Crystal; Symmetry; Functional; Result
RbCOF3; P21/c; SevenNet-l3i5 (machine-learned potential); "modulus of rigidity (Hill average) 4.40 GPa; Hill-averaged Young's modulus 11.84 GPa; νH 0.344; longitudinal sound velocity vl (polycrystalline) 2.559 km s⁻¹; aggregate shear-wave velocity VS 1.249 km s⁻¹; Debye temperature derived from elastic moduli 163.4 K"
cubic Cs2MoCl6; Fm-3m; MACE-MPA-0 (machine-learned potential); "modulus of rigidity (Hill average) 3.41 GPa; Hill-averaged Young's modulus 8.52 GPa; C11 10.99 GPa; C12 2.99 GPa; C44 3.06 GPa; νH 0.249"
TiTa7; P2/m; EAM (force field); "modulus of rigidity (Hill average) 63.60 GPa; Hill-averaged Young's modulus 170.3 GPa; νH 0.339; longitudinal sound velocity vl (polycrystalline) 4.149 km s⁻¹; aggregate shear-wave velocity VS 2.047 km s⁻¹; Debye temperature derived from elastic moduli 261.2 K"
monoclinic Ru2PtNiSi4; Pm; SevenNet-0 (machine-learned potential); "modulus of rigidity (Hill average) 53.29 GPa; Hill-averaged Young's modulus 144.0 GPa; νH 0.351; longitudinal sound velocity vl (polycrystalline) 5.203 km s⁻¹; aggregate shear-wave velocity VS 2.495 km s⁻¹; Debye temperature derived from elastic moduli 348.4 K"